Calculated properties

Q: What does harmonic transition-state theory on rev-vdW-DF2 give for the reaction SiH3N(CH3)2* → SiH2N(CH3)2* + H* on Ni-terminated δ-Ni2Si(100) (axes b < a < c) precovered with 2.9 CH2CHCH2 per nm² (1.05 nm² cell) (remark: this method missed its lab check on clean surfaces' barriers; the layer rearranges into a higher form than its reference, and a lower one may exist; may be too fast, as any rise to the separated fragments isn't counted)?
A: The log10 of the probability of reaction per impinging gas molecule at 300 °C, provided the layer does not block it is 0.0.

Q: What does hybrid DFT (HSE06) give for a cobalt dopant on a titanium site in rutile TiO2 [P42/mnm, No. 136] (charge -2, spin 3/2, about D2h symmetry, nucleus: O with 2 Ti at 1.87 to 1.88 Å and 1 Co at 2.05 Å, 2.05 Å from the atom with the most spin, mean of 2 alike)?
A: The spin-up minus spin-down p occupation in the atom's PAW sphere is 0.013 electrons.

Q: What does RPBE give for an isolated Fe adatom at a close-packed step edge of V(110) (remark: the same calculation in r2SCAN+rVV10 missed its lab check on barriers; the adatom is metastable, as it's lower once it enters or rearranges the surface; the program warned about an electronic state; functionals disagree on its spin)?
A: The activation energy for adatom hopping on the upper terrace is 0.231 eV, the Schwoebel barrier for hopping over the step edge (descent saddle less terrace saddle) is 1.049 eV and the saddle-point energy for step descent by exchange relative to the terrace-diffusion saddle point is 0.087 eV.

Q: What does HSE06-D3(BJ)//r2SCAN+rVV10 give for the reaction O-H* + TiF4 → O-TiF3* + HF (first ligand exchange) on hydroxylated α-Al2O3(0001) with 15.3 bridging OH per nm² (1.37 nm² cell) (remark: r2SCAN+rVV10 missed its lab check on barriers)?
A: The intrinsic activation energy (adsorbed state to transition state) is 0.38 eV, the saddle-point energy relative to the reactant asymptote is -0.82 eV, the activation barrier for the reverse reaction, starting from the adsorbed products is 1.03 eV and the overall barrier Eb (biggest climb from any state to a downstream state, up to and including desorption) is 0.77 eV.

Q: What does r2SCAN+rVV10 give for HfCp(NMe2)3 adsorbed on θ-TaN(0001), with a full layer of NH in the places of the next N (coverage 1.12 per nm², intact) (remark: an idealized termination)?
A: The net charge of the adsorbed species by Bader partitioning is 0.00 e and the change in surface work function due to the adsorbate is -0.02 eV.

Task: estimate the ωB97M-V/C-PCM//B3LYP-D4 result for the aqueous cleavage of the Hf-O bond of Hf(OH)F2-OHf(OH)3 (a cluster model of HfO2) by OH⁻ (3 further explicit waters, etchant at 1 mol/L, hydrolysis) (remark: this method missed its lab check; the change with temperature is unreliable; the metal has fewer neighbors than in many solids, so may react far more easily than its film; the metal may hold too few waters; ωB97M-V's barriers on metals are below measured ones; forms with a further bridge, which can be much lower, were left out).
Answer: log10(k_Eyring/s⁻¹) per bond at 80 °C with 1 mol/L etchant 1.6

Q: What does r2SCAN-D4//ωB97X-D3(BJ) give for the reactant complex of the gas-phase ligand exchange WH2Cl3 + SiH4 → WH3Cl2 + SiH3Cl (doublet) (remark: not checked against measurements; a structure keeps a stray imaginary mode; strong spin-orbit coupling is left out)?
A: The enthalpy relative to the separated reactants at 298 K is -14.9 kJ mol⁻¹.

Q: What does LAK on r2SCAN geometries give for an H atom (of a hydroxyl; nearest O at 0.994 and 3.08 Å; its O has Zn at 1.91 Å (which has 4 O), Zn at 1.94 Å (4 O), Zn at 2.13 Å (5 O)) at interstitial H (charge -1; as a hydroxyl; nearest metals Zn at 2.0 Å, Zn at 2.3 Å, Zn at 2.5 Å, Zn at 2.5 Å and Zn at 2.8 Å) in amorphous InZnO_x (In/Zn = 1/5) (remark: such values missed their lab check, which had only other elements; a learned potential made the glass; it may ionize in a larger cell; metals trap two of the electrons, and in HSE06 such forms are almost never as stable as charge +1)?
A: The ²H QCC (C_Q) is 0.210 MHz and the quadrupolar asymmetry parameter ηQ is 0.07.

Q: What does PBE0-D3(BJ) on r2SCAN+rVV10 geometries give for one H2O molecule in amorphous GeS2 (at one cell's lowest site, centred 2.37 Å from the nearest atom of the undisturbed glass, closest contact O to Ge 2.00 Å) (remark: not checked against measurements; a learned potential made the glass; bonds of the glass change)?
A: The gas insertion energy E_ins (w.r.t. the free gas, negative for binding) is -0.58 eV.

Q: What does PBEsol on HSE06 geometries give for the sulfur–beryllium complex (S(O)–Be(Ga)) in β-Ga2O3 (charge 0, spin 1/2, on the Ga site with 4 O at a mean 1.84 Å and the O site with 3 Ga at a mean 1.91 Å, about Cs symmetry) (remark: this charge is never the stable one)?
A: The total beryllium spin population is 0.01 electrons, the total gallium spin population is 0.01 electrons, the total oxygen spin population is 0.38 electrons and the total sulfur spin population is 0.60 electrons.

Task: estimate the DFT (r2SCAN) result for an O atom (bonded to 3 In and 1 Ga; 3.24 Å from the defect) at an O vacancy holding one H (charge +1; as H on metal; the missing O was bonded to 3 In and 1 Ga; nearest metals In at 2.2 Å, In at 2.2 Å, In at 2.2 Å, Ga at 2.3 Å and Ga at 4.0 Å) in amorphous InGaO_x (In/Ga = 2/1) (remark: such values missed their lab check; a learned potential made the glass).
Answer: ¹⁷O QCC (C_Q) 2.03 MHz and quadrupolar asymmetry parameter ηQ 0.85

Q: What does DFT (r2SCAN) give for an intact Si-O bond near the HfO2/SiO2/Si(110) interface (1.0 Å into the amorphous SiO2 from interface 1, the upper (110) face of Si against SiO2, total charge 0, reaction: among the atoms of Si-O + HF, a step that breaks O-H and F-H and forms O-H, Si-F, O-Hf and Si-F) (remark: one path at one site in one model; not checked against measurements)?
A: The reaction energy (negative = exothermic) is 0.46 eV.

Task: estimate the r2SCAN+rVV10 result for the reaction SnH3* + H* → SnH2* + H2(g) (elimination from an adsorbed fragment; the group's H leaves with the other site's H) at two bonded surface atoms (Si-SnH3 and Si-H) on otherwise H-covered Si(110) (1.25 nm² cell) (remark: its k-points omit Γ, so the gap may be too wide).
Answer: E_HOMO (slab, vs. vacuum, before reaction) -5.36 eV and energy of the slab's lowest unoccupied state relative to the vacuum level before reaction -3.30 eV

Q: What does HSE06 on r2SCAN+rVV10 geometries give for a 5-layer stack of InSe in AbbA BccB CaaC AbbA CaaC stacking (sites lettered from the bottom, anions in capitals) (remark: not checked against measurements)?
A: The conduction band edge at Γ with respect to the vacuum level above the slab is -4.454 eV, the layer 1 character of the conduction-band minimum (bottom layer = 1) is 12 %, the layer 2 character of the conduction-band minimum (bottom layer = 1) is 22 %, the layer 3 character of the conduction-band minimum (bottom layer = 1) is 28 %, the layer 4 character of the conduction-band minimum (bottom layer = 1) is 25 % and the layer 5 character of the conduction-band minimum (bottom layer = 1) is 14 %.

Q: What does G0W0@ωB97X-D3(BJ)//ωB97X-D3(BJ) give for gaseous SbH2(NiPr2) (name: (diisopropylamido)dihydridoantimony) (remark: not checked against measurements)?
A: The ionization energy of occupied level 20, counted from the highest, degenerate levels grouped is 24.9 eV and the ionization energy of occupied level 21, counted from the highest, degenerate levels grouped is 27.4 eV.

Task: estimate the HSE06 ΔSCF on r2SCAN+rVV10 geometries result for an O atom (in C2H3O2; bonded to C, and to Si of the surface) of reacted acetic acid (split into C2H3O2 (on Si) and H (on N)) on amorphous Si3N4 slab with 4.3 F/nm² and 4.3 NH/nm² on its surface (coverage 0.86 per nm²) (remark: its lab check passed, but had no case like this; one small patch, and a learned potential made the glass; the surface is metastable, as it has a lower form; other products may be lower).
Answer: O 1s BE (vs. E_vac of the adsorbate-free surface, one-point calibration to experiment) 537.56 eV

Task: estimate the DFT (r2SCAN) result for a Ga vacancy near the interface of pseudomorphic Al0.25Ga0.75N on GaN(0001) (1.0 Å into the GaN from interface 1, the Ga face, (0001), of GaN against Al0.25Ga0.75N, at a site bonded to 4 N) (remark: one site in one model; a broken-symmetry spin state; the same calculation in HSE06 missed its lab check).
Answer: effective U for charge state 0 0.90 eV

Task: estimate the ωB97M-V without VV10//ωB97X-D3(BJ) result for gaseous Se(NH2)(OtBu) (name: amido(tert-butoxo)selenium) (remark: not checked against measurements).
Answer: mean static electronic polarizability ⟨α⟩ 13.8 Å³

Task: estimate the ωB97M-V//r2SCAN+rVV10 result for Hf(NEtMe)4 adsorbed on bare wurtzite ZnO(10-10) (coverage 0.54 per nm², intact) (remark: not checked against measurements).
Answer: energy of adsorption, negative when adsorption is favorable -4.07 eV

Q: What does DFT (r2SCAN) give for crystalline SiGe (F-43m) containing 6.25 Cd_Si impurities per hundred Si sites (1.5×10²¹ cm⁻³) (ordered alloy, periodic array of neutral dopants, at the undoped r2SCAN lattice) (remark: not checked against measurements)?
A: The difference in Fermi level depth in the valence band (with SOC minus without, undoped host, rigid bands, equal hole count) is 0.057 eV.

Task: estimate the DFT-LDA result for o-Hf0.5Zr0.5O2 (Pca2₁, polar) ((101) film at 0% biaxial strain, one quasi-random Hf16Zr16O64 cell, uniform polarization reversal with oxygen crossing the cation planes, through Pbcm) (remark: the same calculation in r2SCAN+rVV10 missed its lab check; real films switch at far lower fields).
Answer: theoretical intrinsic coercivity from the steepest slope of the polarization-reversal path, forward 16.8 MV/cm and homogeneous-switching coercive field from the path's steepest slope, backward 16.8 MV/cm

Q: What does LAK with a full core hole on r2SCAN geometries give for an O atom (of a hydroxyl; neighbours Ga at 1.86 Å (which has 4 O), Ga at 1.90 Å (5 O); H at 0.983 Å; 0.98 Å from the defect) at interstitial H (charge +1; as a hydroxyl; nearest metals Ga at 2.4 Å, Ga at 2.6 Å, Ga at 2.6 Å, Ga at 2.8 Å and Ga at 3.4 Å) in amorphous Ga-Zn oxide (Ga:Zn = 5:1) (1 eV broadening, energy scale calibrated to ZnO's measured peak) (remark: such values missed their lab check; a learned potential made the glass; includes a lasting rearrangement of the glass)?
A: The oxygen K-edge XAS onset (0.25 Mb cross-section threshold) is 534.51 eV, the center of gravity of the O K-edge absorption from 528 to 548 eV is 539.86 eV and the energy position E_max of the only O K-edge XAS maximum is 538.0 eV.

Q: What does LAK on r2SCAN geometries give for an O atom (bonded to 4 In; 2.76 Å from the defect) at interstitial H (charge -1; as H on metal; nearest metals Zn at 1.7 Å, In at 1.9 Å, In at 2.3 Å, In at 3.1 Å and In at 3.4 Å) in amorphous In-Zn oxide (In:Zn = 5:1) (remark: such values missed their lab check; a learned potential made the glass; usually not the lowest form at this charge)?
A: The ¹⁷O QCC (C_Q) is -0.97 MHz.

Q: What does RPBE ΔSCF on r2SCAN+rVV10 geometries give for a P atom (bonded to 3 Cl, and to Ir of the surface) of intact adsorbed PCl3 on bare Ir(111) (coverage 0.98 per nm²) (remark: its lab check passed, but had no case like this; at best metastable, as a reacted form is lower)?
A: The P 2p3/2 binding energy (referenced to the Fermi level, calibrated to one measured line) is 132.24 eV.